Simulation summary

Formula, Space group, Case, Method, Remark, Result
B3W2, "Imm2, #44", "(100)-oriented surface, 7.6 Å film", HSE06, doubtful: it includes the strain energy of another functional's geometry, surface energy 3.7 J/m²
Co14IrNi, "P4/mmm, #123", "gallium dopant on a cobalt site (site 5 of 5), 1 in 28", r2SCAN+rVV10, doubtful, total magnetic moment per cell 53.02 μB
Sr2Ag2Ga, C2/c, "(100) surface, 10.0 Å film", PBEsol, -, vacuum work function 2.5 eV
Na2LiNb3Rh3In3, Imm2, -, BLYP, doubtful: it includes the strain energy of another functional's geometry, energy relative to the composition-weighted average of LiNbRhIn and NaNbRhIn in their F-43m forms 3.857 meV per atom
TiSi2C3, Cm, "neutral C vacancy (site 4 of 6), 48-atom cell", HSE06, -, calculated largest eigenvalue gap in the neighborhood of the Fermi level 1.037 eV; calculated HOMO-LUMO gap 1.037 eV; total magnetic moment per cell 2 μB; largest local spin magnetic moment μ_spin 0.449 μB
Ti5MnRh4, P4/mmm, "(110) surface, 4.2 Å film", PBEsol, -, vacuum work function 4.3 eV
Hf3NZr6, "Cmc21, #36", "fluorine dopant on a nitrogen site, 1 in 4", r2SCAN, -, energy of substitution 0.0 eV
ClCuIO2Sr2, "I4mm, #107", "(100)-oriented surface, 7.9 Å film", BEEF-vdW, -, N(E) within ~0.2 eV of EF 0.234 states/eV per atom
orthorhombic LaLuO3, -, "barium dopant on a lanthanum site, 1 in 8", PET-OMat-S (machine-learned potential), -, energy of substitution 3.1 eV
Ag3Au2Pd2, "C2/m, #12", -, HSE06, -, calculated band gap Eg 0.0 eV
CaNiPd3Ga6, P-6m2, -, r2SCAN, -, volume per atom 16 Å3/atom
Ir8Nb3Ta, "P1, #1", -, PET-OMat-S (machine-learned potential), -, Voigt–Reuss–Hill shear modulus 142.5 GPa; Hill Young's modulus EH 364.8 GPa; highest Γ-point phonon frequency of the simulation cell 229.3 1/cm; energy relative to the composition-weighted average of TaIr2 and NbIr2 in their C2/m forms -0.248 meV per atom; νH 0.280; isotropic aggregate VP 5.131 km s⁻¹